{"formula": "In5AlP3Sb3", "sg": "Amm2", "case": "+1.6% uniaxial strain along [010]", "xc": "r2SCAN", "longest P bond length in the first coordination shell [Å]": 2.969, "⟨ε⊥⟩ [%]": -0.353}
{"formula": "WGaP", "sg": "C2", "case": "+4.5% biaxial strain in the (001) plane", "xc": "r2SCAN", "longest P bond length in the first coordination shell [Å]": 3.209, "out-of-plane strain ε⊥ for the (001) orientation [%]": -2.701}